Calculated properties

| Formula | Symmetry | System | Method | Remark | Result |
|---|---|---|---|---|---|
| WReS4 | - | sheet | TASK | - | DOS within ~0.4 eV of EF 0.397 states/eV per atom |
| TlNiO3 | Pnma | (001) surface, 7.8 Å film | HISS | - | VBM depth below vacuum 7.47 eV |
| BiAs2S4 | P1 | Ge atom occupying an As lattice site (Ge(As)) (site 4 of 4), substitution level 1/8 | r2SCAN+D3(BJ)-ATM | - | substitutional energy 0.52 eV |
| ε-CoSi | - | Au atom occupying a Si lattice site (Au(Si)), substitution level 1/16 | PBEsol+SOC | - | maximum local spin moment 0.106 Bohr magnetons; maximum absolute local orbital moment 0.003 Bohr magnetons |
| ZnNi4U | F-43m | Al atom occupying a Ni lattice site (Al(Ni)), substitution level 1/16 | PBEsol | - | DOS within ~0.4 eV of EF 1.453 states/eV per atom |
| Sc7YN8 | Fm-3m | - | r²SCAN | - | lattice parameter a 9.106 Å |
| CoPTe | Pca21 | - | SevenNet-0 (machine-learned potential) | without LO-TO splitting | highest Γ-point phonon frequency 273 cm⁻¹ |
| MoNbSi | Pnma | neutral Mo monovacancy (V(Mo)), 24-atom supercell, referenced to the pure elements | PBEsol | - | defect formation energy 1.52 eV |
| Sc2C | P-3m1 | - | HSE06 | - | DOS within ~0.4 eV of EF 0.552 states/eV per atom |
| BiIn3Sb2Te9 | Cm | - | r2SCAN+D3(BJ) | - | lattice parameter a 20.72 Å; b 4.280 Å; c 14.08 Å; density ρ 6.628 g cm⁻³; mean nearest-neighbour distance 2.954 Å; lattice angle β of the conventional cell 128.7 deg |
| La3Zn8In3 | C2/m | - | PBEsol | - | DOS within ~0.4 eV of EF 0.533 states/eV per atom |
| InAu2Ti3 | P4/mmm | neutral Ti-on-In antisite (Ti(In)), cell size N_atoms = 24 | PBEsol | - | DOS within ~0.4 eV of EF 1.232 states/eV per atom; near-EF spin polarization 0.46 %; maximum local spin moment 0.309 Bohr magnetons |
| Al2In2PSb3 | Cmm2 | - | MACE-MPA-0 (machine-learned potential) | - | polycrystalline shear wave velocity 2.207 km s⁻¹; Debye temperature from elastic constants 236.2 K |
| Hf4AuZnC2 | P-6m2 | neutral Zn-on-Hf antisite (site 1 of 2), 32-atom cell | r²SCAN | - | average displacement of first-nearest-neighbor atoms away from the defect site 0.060 Å; largest host-atom relaxation distance 0.141 Å |
| CsRbPdSe2 | Imm2 | (010) surface, 7.6 Å film | r²SCAN | - | surface energy 0.39 J m⁻² |
| SnPdAuAg | P3m1 | - | SevenNet-0 (machine-learned potential) | - | bulk modulus K 99 GPa |
| FeMgCs2C6N6 | Fm-3m | Ga atom occupying a C lattice site (Ga(C)), substitution level 1/12 | LDA | - | net spin magnetic moment per cell 1 Bohr magnetons; maximum local spin moment 0.703 Bohr magnetons |
| ZrLaSi | P4/nmm | Nb atom occupying a Zr lattice site (Nb(Zr)), substitution level 1/8 | PBEsol | - | DOS within ~0.4 eV of EF 1.109 states/eV per atom |
| Nb3Ta5 (110) | P4/mmm | film thickness 7.0 Å | r²SCAN | - | surface energy 2.43 J m⁻² |
| AlNbTiN | P-6m2 | - | r²SCAN | - | DOS within ~0.2 eV of EF 0.423 states/eV per atom |
| Zr3B4 (100) | Immm | film thickness 8.0 Å | HSE06 | - | theoretical energy band gap 0.00 eV |
| AlAgTe2 | I-42d | Bi atom occupying an Ag lattice site (Bi(Ag)), substitution level 1/8 | r²SCAN | - | substitutional energy 1.96 eV |
| YSb4Te7 | P-3m1 | Bi atom occupying a Sb lattice site (Bi(Sb)) (3-fold site), substitution level 1/12 | LDA | doubtful: it includes the strain energy of another functional's geometry | substitutional energy -0.20 eV |
| Rb2NaMnH6 | P-3m1 | - | HSE06 | - | atomic volume 17.7 Å³ per atom |